{"formula": "AlH₃ on the (111) surface of copper", "xc": "detailed balance with unit sticking on rev-vdW-DF2", "remark": "this method missed its lab check on binding energies; some starts fell apart, so it may be short-lived", "log10(k_d/s⁻¹) for desorption at 200 °C": -2.2, "log10(k_d/s⁻¹) for desorption at 300 °C": 1.0, "log10(k_d/s⁻¹) for desorption at 400 °C": 3.2}
{"formula": "alpha-Al₂O₃", "sg": "R-3c, rhombohedral", "case": "V_O defect, in the q = 0 charge state", "xc": "r2SCAN meta-GGA", "remark": "such values missed their lab check", "initial-state O 1s BE shift vs. the perfect crystal (avg. of 2 atoms, 2.5 Å from defect center) [eV]": 0.18, "initial-state O 1s BE shift vs. the perfect crystal (avg. of 2 atoms, 2.6 Å from defect center) [eV]": 0.09, "initial-state O 1s BE shift vs. the perfect crystal (avg. of 4 atoms, 2.7 Å from defect center) [eV]": 0.04, "initial-state O 1s BE shift vs. the perfect crystal (avg. of 4 atoms, 2.9 Å from defect center) [eV]": 0.00, "initial-state O 1s BE shift vs. the perfect crystal (avg. of 2 atoms, 3.8 Å from defect center) [eV]": -0.12}